GGA-PBEsol gives Ti3VC2P2 (P-3m1) a polycrystalline longitudinal sound velocity of 8.641 km/s, a transverse wave speed cT in a polycrystalline solid of 4.896 km/s and a θD^el of 711.5 K.

HSE gives Cr2TiW2N5 (#156) (+1% (0001) biaxial strain) a calculated bandgap of 0.00 eV.

EAM (force field) predicts that Ni3CuAl2 (#156) (remark: doubtful: it relaxed to a cell whose proportions differ from the given one's by over 8%) has a K0 of 65 GPa.

r²SCAN gives Ca2TeF2 (#164) a K0 of 52 GPa.